DFT results

InP in F-43m, ordered alloy with Al on 1 of 8 In sites, neutral In7AlP8 cell of symmetry F-43m, in shear on (111) along [11-2], other stresses relaxed by DFT (r2SCAN) => shear stress (true) at 21% applied shear strain 3.95 GPa, shear stress (true) at 24.5% applied shear strain 4.28 GPa, shear stress (true) at 28% applied shear strain 4.55 GPa, shear stress (true) at 31.5% applied shear strain 4.77 GPa, shear stress (true) at 35% applied shear strain 4.92 GPa, shear stress (true) at 38.5% applied shear strain 4.99 GPa
elemental iron (Fe) in #229, fully relaxed (110)[001] shear deformation by DFT-PBEsol (remark: functionals differ widely for this metal) => shear stress (true) at 21% applied shear strain 18.5 GPa
Cu6Sn5 in C2/c, η′-phase structure, axes b < c < a, β = 98°, in shear on (110) along [1-10], other stresses relaxed by DFT-PBEsol => shear stress (true) at 19.2% applied shear strain 5.53 GPa, shear stress (true) at 21% applied shear strain 5.12 GPa
CuPd in #221, fully relaxed (110)[1-11] shear deformation by DFT (r2SCAN) (remark: so low a stress is rough, and there may be a later peak; past the first instability in r2SCAN) => shear stress (true) at 7% applied shear strain 1.31 GPa, shear stress (true) at 7.9% applied shear strain 1.35 GPa, shear stress (true) at 8.8% applied shear strain 1.37 GPa, shear stress (true) at 10.5% applied shear strain 1.41 GPa, shear stress (true) at 11.4% applied shear strain 1.41 GPa, shear stress (true) at 11.8% applied shear strain 1.41 GPa